InGaAs2(001)/Rh2Si interface; r2SCAN meta-GGA; specific interfacial energy: 1.00 J m-2
SiO2(110) (rutile structure) with a TiN(001) overlayer; r²SCAN+rVV10; separation between the metal and substrate slabs: 2.19 Å
TaN(110) (rock salt structure) with a Ca(001) overlayer; r²SCAN+rVV10; separation between the metal and substrate slabs: 1.58 Å
O as an interstitial at the interface of WSi2(110) on Si(001), 1.12×10¹⁴ per cm²; r2SCAN meta-GGA (remark: another sort of site lies lower; an idealized interface; this method failed its lab check); segregation energy from bulk Si: -0.68 eV; segregation energy from bulk WSi2: -4.49 eV; partition energy in WSi2 relative to Si: 3.81 eV; dopant-induced shift of the electron Schottky barrier: 0.02 eV
Si(111)/YSi interface, with Sb segregated at the interface; r²SCAN with HSE06 band edges (remark: this method failed its lab check); φ_Bn: 0.34 eV; φ_Bp: 0.78 eV
ZnAl2Se4(001)/Ca2Sn(001) junction; r²SCAN+rVV10 with HSE06 band edges; E_v(ZnAl2Se4) - E_v(Ca2Sn): -2.34 eV; E_c(ZnAl2Se4) - E_c(Ca2Sn): 0.51 eV
Sr2Ru3O10(10-1)/NaInS2(10-14); r²SCAN+rVV10; d_min (film–substrate): 1.66 Å; interfacial dipole energy: 0.98 eV
amorphous Al0.6Sm0.4O1.5 on GaN; dielectric-dependent PBE0 (remark: a learned potential made the glass; 4f levels left out); calculated gate dielectric bandgap: 6.193 eV
Gd on AlN(10-10); r²SCAN with HSE06 band edges (remark: this method failed its lab check; 4f levels left out); φ_Bn: 2.15 eV; φ_Bp: 3.45 eV
Pm-3m CsPbF3(100) on I4/mmm Ba2ZrO4(001); r²SCAN+rVV10 with HSE06 band edges; E_v(CsPbF3) - E_v(Ba2ZrO4): 1.29 eV
Cr on InP(001); r²SCAN with HSE06 band edges (remark: this method failed a lab check: a barrier's change between two contacts on one III–V crystal; this method failed a lab check: a barrier's change between two nitrides or other such compounds on Si or Ge); φ_Bn: 0.38 eV; φ_Bp: 0.96 eV [experiment: Cr on InP: Schottky barrier for electrons = 0.45 eV (single crystal, (110) face, n-type, clean UHV-cleaved surface, I-V)]
3C-SiC(001)/NiSb2 interface; r2SCAN meta-GGA; specific interfacial energy: 1.70 J m-2
chlorine at an interfacial interstitial position in the MoSi2(110)/Si(111) contact, 0.49×10¹⁴ atoms/cm²; r2SCAN meta-GGA (remark: another sort of site lies lower; a nearly equal site gives another shift; an idealized interface; this method failed its lab check); dopant-induced shift of the electron Schottky barrier: -0.02 eV
diamond(111)/Ti2Pd3 interface; r²SCAN with HSE06 band edges (remark: this method failed its lab check); φ_Bn: 3.85 eV; φ_Bp: 1.44 eV
CoAl on β-Ga2O3(-201); r2SCAN meta-GGA; specific interfacial energy: 0.92 J m-2
KNbO3/SrHfO3 on SrHfO3(001); a dielectric-dependent hybrid + SOC; E_v(KNbO3) - E_v(SrHfO3): 0.729 eV; calculated E_g(KNbO3): 2.716 eV; calculated E_g(SrHfO3): 6.437 eV
interface of InAs1−xPx (x = 0.5) with AlxGa1−xSb (x = 0.0625), strained to Al0.0625Ga0.9375Sb (001); HSE06 + SOC; E_c(Al0.0625Ga0.9375Sb) - E_c(InAs0.5P0.5): 0.670 eV; E_v(InAs0.5P0.5) - E_v(Al0.0625Ga0.9375Sb): -0.636 eV; calculated E_g(InAs0.5P0.5): 0.603 eV; calculated E_g(Al0.0625Ga0.9375Sb): 0.637 eV
ZnSe(110)/ScRh3 interface; r²SCAN with HSE06 band edges (remark: this method failed its lab check); φ_Bn: 0.69 eV; φ_Bp: 1.60 eV
CaAg(010)/Pb(111); r²SCAN+rVV10; ideal work of separation: 1.19 J m-2; d_min (film–substrate): 2.91 Å; contact potential difference (CPD): -0.83 eV
a-HfSiO4/crystalline Ru3Cu interface, with 7 interfacial O atoms per nm²; r2SCAN meta-GGA (remark: a learned potential made the glass; this method failed its lab check); metal gate effective work function: 5.935 eV
NbRh3(110)/monoclinic Al2O3(100); r²SCAN+rVV10 (remark: this method failed a lab check: work of separation); ideal work of separation: 1.28 J m-2
V3Sb(111)/Rh(111); r²SCAN+rVV10; ideal work of separation: 5.22 J m-2; d_min (film–substrate): 2.36 Å; contact potential difference (CPD): -1.33 eV
MoN(10−11) (δ-MoN structure) with a Li(110) overlayer; r²SCAN+rVV10; separation between the metal and substrate slabs: 1.27 Å
interface of LaScO3 with SrHfxGe1−xO3 (x = 0.75), strained to SrHf0.75Ge0.25O3 (001); a dielectric-dependent hybrid + SOC; E_v(LaScO3) - E_v(SrHf0.75Ge0.25O3): 0.452 eV; calculated E_g(LaScO3): 6.185 eV; calculated E_g(SrHf0.75Ge0.25O3): 6.520 eV